DFT results

* BiAlO3 [Cm]: r2SCAN+rVV10 volume 11.7 Å³/atom
* NaMnP [P4/nmm]: HSE06 theoretical least direct gap 2.12 eV